Simulation summary

crystal; case; theory; length of the Ga-H bond before it breaks [Å]
H-covered GaN(0001); reaction H* → H(g) (desorption of a radical) at a surface Ga atom, H on three top atoms in four, 1.05 nm² cell; r2SCAN+rVV10; 1.55